First-principles data

crystal	symmetry	expt.	functional	result
Hf5GaSn3	P6_3/mcm, No. 193	-	DFT (r2SCAN)	formation energy -0.53 eV/atom
HgO	Cmcm	HgO (montroydite (red, orthorhombic), Pnma): formation enthalpy -90.83 kJ/mol, or -0.4707 eV/atom (298.15 K)	rev-vdW-DF2	formation energy -0.34 eV/atom
LaIrB	Cmce, No. 64	-	DFT (r2SCAN)	root-mean-square Fermi velocity 3.32 10⁵ m/s
CaAu	Cmcm, No. 63	-	r2SCAN+rVV10	formation energy -0.81 eV/atom
Na3Al3(BO3)4	F-43c	-	DFT (r2SCAN)	calculated band gap 5.04 eV
PbTe2F10	P-4m2, No. 115	-	hybrid DFT (HSE06)	calculated least direct gap 6.48 eV
CsBaAs	P4/nmm, No. 129	-	r2SCAN+rVV10	calculated Kane energy of the transition across the least direct gap 0.00 eV
K2(NO3)(N3)	Amm2, No. 38	-	DFT (r2SCAN)	formation energy -0.63 eV/atom